| Formula | Symmetry | Case | Functional | Remark | Result |
|---|---|---|---|---|---|
| magnesium interstitial in amorphous Si4O5N2 | - | charge state q = 0, arithmetic mean over cells | HSE06 on r²SCAN geometries | not checked against measurements; a learned potential made the glass; a lower path may be missing | Em for migration 10 Å away from the lowest-energy site 2.61 eV |
| ordered Hf0.5Zr0.5O2 | Pc, #7 | complex of a Sc dopant on a Hf site and an O vacancy defect, on the O sublattice with 2 Hf and 1 Zr neighbours, average bond length 2.11 Å, total magnetization 1 μB for q = -2 and 0 μB for q = -3, in a metastable structure at q = -2 | HSE06 hybrid DFT | the pair isn't bound at some charges | mass-weighted displacement ΔQ between charge states -2 and -3 4.88 amu^½ Å; largest single-atom relaxation between charge states -2 and -3 0.48 Å |
| AbBcBbA BcCaCcB-stacked bilayer WSi2N4 with parallel layer orientation | - | +2% in-plane biaxial strain, sites labeled bottom to top, uppercase for anions and lowercase for cations | DFT-LDA | not checked against measurements | valence band edge Ev relative to the vacuum above the top surface -4.949 eV; CBM vs. vacuum (top surface) -3.586 eV |
| reaction NiCl2* + SiI3* → NiCl* + SiClI3* on Ni/Si-terminated NiSi(010) (axes b < a < c) | - | - | rev-vdW-DF2 | a reactant or product has no intact minimum; further bonds break past the saddle | stretched Ni-Cl bond length in the TS geometry (bond breaking) 2.66 Å; Cl···Si distance in the TS geometry (bond making) 3.14 Å; imaginary frequency of the transition state (magnitude, rigid slab) 89 cm⁻¹; net charge on the adsorbate at the saddle point (Bader partitioning) -1.59 e; ΔZPE‡ (forward) -0.01 eV |
| reaction Al(Me-amd)(CH3)2* → Al(Me-amd)(CH3)* + CH3* on Cu(111) | - | Me-amd: N,N'-dimethylacetamidinate | harmonic transition-state theory on optB88-vdW//rev-vdW-DF2 | the same calculation in rev-vdW-DF2 missed its lab check on barriers | log10 of the reactive sticking probability at 300 °C -1.3 |
| Si–Ge oxidation reaction between HO2⁻ and the SiH2(GeH3)–GeH3 molecular cluster model of SiGe in aqueous solution | - | cluster-continuum, 1 added explicit waters, etchant at 1 M, stepwise oxidative path | LC-ωPBE-D3(BJ)/SMD//B3LYP-D4 | this method missed its lab check; with so few waters the separated reactants lie too high, so the etchant seems too reactive | Gibbs energy change ΔG for forming the prereaction complex from the separated reactants at 25 °C 30.9 kJ/mol; ΔG of TS1 for Si-O bond formation at 25 °C with respect to the separate reactants 37.9 kJ/mol; G(adduct intermediate) − G(separated reactants) at 25 °C 15.7 kJ/mol; TS2 free energy at 25 °C referenced to infinitely separated reactants (Ge-O bond making, Si-Ge and O-O bond breaking) 63.3 kJ/mol; Gibbs free energy of the product complex relative to the separated reactants at 25 °C -410.5 kJ/mol |
| amorphous Ga2O3 | - | Ga atom (neighbours O at 1.82, 1.84, 1.86 and 1.86 Å; nearest metal Ga at 2.97 Å; 4.01 Å from the defect) at an O vacancy holding one H (charge 0; as H on metal; the missing O was bonded to 3 Ga; nearest metals Ga at 1.9 Å, Ga at 2.1 Å, Ga at 2.1 Å, Ga at 3.1 Å and Ga at 3.6 Å) | LAK on r²SCAN geometries | not checked against measurements; a learned potential made the glass; the isotropic part lacks core polarization; this form is never the stable one in HSE06 | isotropic component of the ⁶⁹Ga hyperfine coupling tensor 157 MHz; principal ⁶⁹Ga hyperfine coupling constant of smallest magnitude 152 MHz; ⁶⁹Ga HFC tensor principal value of intermediate magnitude 152 MHz; ⁶⁹Ga hyperfine coupling Azz (largest-magnitude principal value) 167 MHz |
| ZrSiO4 | I4_1/amd, #141 | interstitial Mn atom, atoms exchanged with reservoirs of the pure elements | HSE06 hybrid DFT | a lower state may be missing; a hybrid suits this metal reservoir poorly; not checked against measurements | formation energy at the VBM for charge state 0 4.38 eV; formation energy at the VBM for charge state -3 23.25 eV |
| HCl-modified H-Si(110) (originally one H on each top Si, 0.8 HCl/nm² added) | - | recoil ejection of Cl from the surface, Cl bonded to 1 surface Si atom and 0.85 Å lower than the highest atom, initial velocity along the outward normal, 1.25 nm² supercell, T = 0 K | HSE06 on r²SCAN geometries | the same calculation in r2SCAN missed its lab check on differences between elements' cohesive energies | unrelaxed binding energy of Cl (cost of removal as a neutral atom, all atoms fixed) 4.12 eV |
| MeOH adsorbed on fluorinated α-Al2O3(0001), with 5.1 terminal F and 5.1 bridging F per nm² | - | molecular adsorbate, areal density 0.73 nm⁻² | r²SCAN+rVV10 | not checked against measurements; a bond of the surface opens | adsorption energy (negative if bound) -1.62 eV |
| surface-hydroxylated anatase TiO2(001) (4.7 OH_t/nm²) | - | F atom (bonded to Hf) of intact adsorbed HfF4, 0.78 nm⁻² coverage | PBEsol ΔSCF on r²SCAN+rVV10 geometries | its lab check passed, but had no case like this; the real surface's full reconstruction is left out | F 1s core ionization energy (relative to the vacuum level of the surface with no adsorbate, calibrated using one experimental peak) 689.69 eV |
| reaction cyclo[CH(Si)CHCHCHCH]* → (Cp)* + Si* on Mo/Si-terminated tetragonal MoSi2(110) | - | - | RPBE//rev-vdW-DF2 | not checked against measurements | ΔE_rxn (species adsorbed separately) -0.03 eV |
| fluorinated wurtzite ZnO(10-10) slab, 11.9 F per nm² | - | C atom (bonded to 3 H and C; one of 2 alike) of intact adsorbed acetylacetone (enol), 0.75 nm⁻² coverage | HSE06 ΔSCF on r²SCAN+rVV10 geometries | its lab check passed, but had no case like this; the surface is metastable, as it has a lower form; at best metastable, as a reacted form is lower; a bond of the surface opens | C 1s core ionization energy (relative to the vacuum level of the surface with no adsorbate, calibrated using one experimental peak) 291.64 eV |
| amorphous In-Ga-O with In:Ga = 1:1 | - | Ga atom (bonded to 4 O; to 5 O without the defect; 2.40 Å from the defect) at an O vacancy (charge 0; the missing O was bonded to 3 In and 1 Ga; nearest metals In at 1.7 Å, In at 2.0 Å, In at 2.4 Å, Ga at 2.4 Å and Ga at 3.4 Å) | LAK on r²SCAN geometries | such values missed their lab check; a learned potential made the glass | gallium-71 quadrupolar coupling C_Q 12.0 MHz |
| CH3CH2I* dissociation to CH3CHI* + H* on F/Mo(110) with 10.7 F atoms/nm² | - | simulation cell of 1.12 nm² in the surface plane | optB88-vdW//rev-vdW-DF2 | the same calculation in rev-vdW-DF2 missed its lab check on clean surfaces' barriers; the layer has a lower arrangement that the search missed; the layer rearranges into a higher form than its reference, and a lower one may exist; any barrier to entering the layer is left out | energy of the activated complex relative to the reactant in the gas phase 0.22 eV |
| unsupported 6-cation-layer (100) slab cleaved from ferroelectric o-HfO2 (Pca21) | - | polar axis along c, 1×2 supercell, clean surfaces, 2 Nd substituting for Hf in the outermost cation layer, 1 O vacancy, both per 51 Å² supercell | one-shot HSE06 on r²SCAN+rVV10 orbitals and geometries | not checked against measurements; the doped film is only metastable; includes a lasting rearrangement of the host; the k-mesh can miss a band edge; 4f levels left out | dopant-side surface ionization potential 7.45 eV; ionization energy at the surface far from the dopants 8.44 eV; EA (surface nearest the dopants) 1.92 eV; surface electron affinity on the side of the slab furthest from the dopant atoms 2.92 eV; calculated energy gap (counting any surface states) 5.52 eV |
| (10-10) surface of GaN with one NH2 group bound to each outermost gallium atom and one hydrogen atom to each outermost nitrogen atom | - | N atom (in C6H18HfN3; bonded to 2 C and Hf; one of 3 alike) of the adsorbed product of the step N-H* + Hf(NMe2)4 → N-Hf(NMe2)3* + HNMe2, 1.01 nm⁻² coverage | r²SCAN on r²SCAN+rVV10 geometries | the product may have lower forms | ground-state Bader charge of N -1.30 e; net Bader charge of the core-ionized nitrogen atom, core-hole charge included -1.20 e; adsorbate's uptake of Bader electrons in response to core ionisation (overstates the charge transfer) 0.16; spread of the N 1s initial-state shifts across like atoms (highest minus lowest) 0.31 eV |
| clean W(110) | - | C atom (bonded to 3 H and Al, and to W of the surface) of intact adsorbed AlMe2(OiPr), 0.88 nm⁻² coverage | r²SCAN ΔSCF on r²SCAN+rVV10 geometries | its lab check passed, but had no case like this; at best metastable, as a reacted form is lower | C 1s binding energy (referenced to the Fermi level, calibrated to one measured line) 283.40 eV |
| H at an interstitial site in low-density amorphous InGaZnO4, ρ = 5.53 g cm⁻³ | - | S4 (168-atom structural model) | HISS + transition-state theory with r²SCAN prefactors | a learned potential made the glass; the activation energy is too high, to judge by measurements; corrected for the glass's own relaxation | Arrhenius Ea of defect diffusivity D, charge +1, 100–400 °C 1.61 eV; log10 of the frequency factor D0 for diffusion in cm²/s, charge +1, 100–400 °C -0.3 |
| a-Al2O3 between two TiN(001) contacts (5.2 extra O/nm²) | - | N atom (bonded to 5 Ti at 2.04 to 2.20 Å; 2.3 Å from the defect's centre; in the electrode's outer plane) at Si on Al's site (2.2 Å into the amorphous Al2O3 from the electrode's outer plane) in a stack | PBEsol ΔSCF on r²SCAN geometries | atoms' shifts narrowly missed their lab check; one small model of the interface; the stack has a lower, rebuilt form | N 1s BE (vs. EF, calibrated to one measured line) 396.74 eV; N 1s core-level shift (CLS) referenced to the mean binding energy within the electrode in the absence of the defect -0.76 eV; initial-state term of the N 1s XPS chemical shift, measured from the mean peak position within the electrode of the model without the defect -0.68 eV; final-state (FS) part of the nitrogen 1s photoemission shift from the average line inside the electrode before the defect is introduced -0.08 eV |
| IrO2 | P4_2/mnm, #136 | Pd dopant on an Ir site | PBEsol on r²SCAN geometries | not checked against measurements | dissolution energy of Pd with elemental bulk Pd and Ir as reference states 1.31 eV |
| Pd2Al3 | P-3m1, #164 | substrate-free layer, 0.84 nm thick, parallel to the (11-20) plane, 4-atomic-layer-thick film | PBEsol on rescaled r²SCAN geometries | - | density of states at the Fermi level 0.383 states/(eV atom) |
| aqueous Nb-O scission with HF as the etching species (NbO(OH)2-ONbO(OH)2 cluster for Nb2O5) | - | with 3 extra explicit water molecules and 1 M etchant, route where the new group first attaches to the metal | ωB97M-V/C-PCM//B3LYP-D4 | this method missed its lab check; the change with temperature is unreliable; the metal has fewer neighbors than in many solids, so may react far more easily than its film; the metal may hold too few waters; ωB97M-V's barriers on metals are below measured ones; forms with a further bridge, which can be much lower, were left out | base-10 logarithm of the per-bond Eyring rate in s⁻¹ at 80 °C and an etchant concentration of 1 mol L⁻¹ 6.5 |
| Ru(0001), with a quarter layer of O in hcp hollows (2×2) | - | surface Ru atom (bonded to 9 Ru, and to N of the adsorbate; 1.1 Å below the adsorbate-free surface's top heavy atom; one of 2 alike) beside intact adsorbed SiH2(NMe2)2, coverage 0.99 per nm² | r²SCAN ΔSCF on r²SCAN+rVV10 geometries | its lab check passed, but had no case like this; at best metastable, as a reacted form is lower; a bond of the surface opens | Ru 3d5/2 binding energy (referenced to the Fermi level, calibrated to one measured line) 279.72 eV; EB(Ru 3d5/2) − EB(substrate Ru 3d5/2) -0.27 eV; Ru 3d5/2 CLS in the initial-state approximation, relative to the substrate peak -0.22 eV; relaxation contribution to the Ru 3d5/2 chemical shift with respect to the substrate peak -0.05 eV |